DFT results

[r2SCAN] BiLiSe3 in R-3c: volume = 25.5 Å³ per atom
[PBEsol] Ba2LaO6Ta in R-3: volume = 15.9 Å³ per atom
[TASK] AsB3Sb2 in Imm2, +1.5% biaxial (001) strain at constant perpendicular cell length: mean electron effective mass = 0.28 electron masses
[r²SCAN+SOC] Si2Th3 in P4/mbm: density of states within about 0.2 eV of the Fermi level = 0.772 states/eV per atom
[PBEsol] AlCd2 in I4/mmm: density = 6.890 g/cm³, lattice constant a = 3.852 Å, mean distance from the Cd site to its 14 nearest neighbours = 3.230 Å
[PBE+U] Mn2O8Sb2Sr in R-3: volume = 14.6 Å³ per atom
[PBEsol] Co4GeSi3 in R3: lattice constant a = 6.271 Å, lattice constant c = 7.732 Å, density = 7.428 g/cm³, mean distance to the nearest neighbour = 2.320 Å, shortest distance from Ge to its first shell of neighbours = 2.353 Å, longest distance from Ge to its first shell of neighbours = 2.762 Å
[LDA] InSbSe2Te in R3m: formation energy = -0.28 eV per atom